{"formula": "UCoAs2", "sg": "P4/nmm", "case": "substitutional lanthanum impurity at the uranium site, 1 in 8", "xc": "BEEF-vdW", "remark": "doubtful: it includes the strain energy of another functional's geometry", "substitution energy E_sub [eV]": -0.84}
{"formula": "Sc5Co", "sg": "C2/m", "case": "(110) surface, 12.4 Å film", "xc": "vdW-DF2", "remark": "doubtful: it includes the strain energy of another functional's geometry", "γ_surf [J/m2]": 1.29}